Simulation summary

Task: estimate the r²SCAN+rVV10 result for the (100) surface of K2MnI5 in I4mm (4.2 Å film).
Answer: electron affinity (EA) 5.46 eV

Task: estimate the r²SCAN+D3(BJ) result for a sheet of InSSb in C2/m, #12 (number of layers: 2).
Answer: electron affinity (EA) 3.65 eV

Q: What does DFT-LDA give for a sheet of PbBi2Po4 in R-3m (2 layers)?
A: The electron affinity (EA) is 4.45 eV.

Task: estimate the DFT (PBEsol) result for a (100) slab of As2In3P in Imm2, #44 (8.5 Å thick film).
Answer: electron affinity (EA) 4.04 eV

Q: What does DFT-LDA give for a (001) slab of GaLa2N3 in C2/c, #15 (11.9 Å thick film)?
A: The electron affinity (EA) is 2.63 eV.

Q: What does TM give for a (001) slab of N3WY in C2/c, #15 (11.6 Å thick film)?
A: The electron affinity (EA) is 3.81 eV.

Q: What does DFT (r2SCAN) give for the (010) surface of InAl2Sb3 in Cc (6.7 Å film)?
A: The electron affinity (EA) is 4.59 eV.

Q: What does HISS give for a (110) film of MnN3SrZr (thickness ≈ 9 Å, indices referred to the ordered cell, Ba substituted for the outermost Sr) (remark: doubtful)?
A: The electron affinity (EA) is 1.73 eV.

Task: estimate the DFT (PBEsol) result for a (100) slab of Br5PRb2 in I4mm, #107 (15.4 Å thick film).
Answer: electron affinity (EA) 3.46 eV

Q: What does DFT (r2SCAN) give for a (010) slab of ordered PbS0.8Te0.2 in Immm, #71 (12.1 Å thick film)?
A: The electron affinity (EA) is 3.11 eV.

Q: What does DFT (r2SCAN) give for a (10-10) slab of MgN2Ti in R-3m, #166 (3.5 Å thick film)?
A: The electron affinity (EA) is 3.02 eV.

Task: estimate the rVV10 result for a (010) slab of O3SSr in P21/m, #11 (10.5 Å thick film).
Answer: electron affinity (EA) 1.93 eV

Task: estimate the DFT (PBEsol) result for the (11-20) surface of AlB3P2As2 in P3m1 (6.7 Å film).
Answer: electron affinity (EA) 4.39 eV

Q: What does TASK give for the (100) surface of Ga2PAs in Pca21 (10.2 Å film)?
A: The electron affinity (EA) is 3.71 eV.

Q: What does DFT-LDA give for a sheet of CuC4N2H4Cl2 in C2/m (3 layers)?
A: The electron affinity (EA) is 5.36 eV.

Task: estimate the HSEsol result for a sheet of HgPoSe2 in C2/m, #12 (number of layers: 4).
Answer: electron affinity (EA) 4.38 eV

Q: What does DFT (r2SCAN) give for a (100) slab of GaInNSb in Pmn21, #31 (9.6 Å thick film)?
A: The electron affinity (EA) is 4.28 eV.

Task: estimate the vdW-DF result for a (110) slab of B1 SSr (4.2 Å thick film).
Answer: electron affinity (EA) 1.34 eV

Task: estimate the DFT (r2SCAN) result for a (100) slab of GeHgRb2Se4 in I-4, #82 (15.5 Å thick film).
Answer: electron affinity (EA) 3.80 eV

Q: What does DFT-LDA give for a (10-11) slab of BaBi2O6 in P-31m, #162 (7.4 Å thick film)?
A: The electron affinity (EA) is 5.54 eV.

Task: estimate the HSE12 result for a (010) slab of Cl3CsK2 in Immm, #71 (6.6 Å thick film).
Answer: electron affinity (EA) 0.84 eV

Q: What does HSE03 give for a (100) slab of Cu2S4SiSr in I-42m, #121 (12.3 Å thick film)?
A: The electron affinity (EA) is 3.08 eV.

Q: What does r²SCAN+SOC give for a (100) slab of Cu2GeSTe2 in Imm2, #44 (6.2 Å thick film)?
A: The electron affinity (EA) is 4.94 eV.

Task: estimate the hybrid DFT (HSE06) result for a (100) slab of AsCuIn2Se2 in I-4m2, #119 (8.4 Å thick film).
Answer: electron affinity (EA) 4.38 eV

Q: What does hybrid DFT (HSE06) give for a (100) film of I5In4Rb (film thickness ~11 Å, {310}-oriented with respect to the parent cubic axes, Tl in place of the outermost In)?
A: The electron affinity (EA) is 2.29 eV.

Q: What does DFT (r2SCAN) give for a (110) slab of O7P2Sr2 in C2/m, #12 (11.4 Å thick film)?
A: The electron affinity (EA) is 0.78 eV.

Task: estimate the DFT (r2SCAN) result for a (100) slab of AuI2Rb3 in I4/mmm, #139 (5.1 Å thick film).
Answer: electron affinity (EA) 1.46 eV

Q: What does EV93 give for a sheet of CuGeO3 in C2/m, #12 (number of layers: 2) (remark: not the ground state)?
A: The electron affinity (EA) is 5.29 eV.

Q: What does DFT (PBEsol) give for a (010) film of NiRb2S2 (thickness ≈ 11 Å, indices referred to the ordered cell, O substituted for the outermost S)?
A: The electron affinity (EA) is 2.22 eV.

Task: estimate the HISS result for the (010) surface of CdGa4Bi4S in R3m (8.9 Å film).
Answer: electron affinity (EA) 3.65 eV

Task: estimate the r²SCAN+D3(BJ)-ATM result for the (010) surface of Ag2GeS3 in Cc (12.1 Å film).
Answer: electron affinity (EA) 4.58 eV

Q: What does hybrid DFT (HSE06) give for a (11-20) slab of In2O3 in R-3, #148 (11.1 Å thick film)?
A: The electron affinity (EA) is 5.29 eV.
In experiments on In2O3 (Ia-3), the electron affinity is 4.45 eV.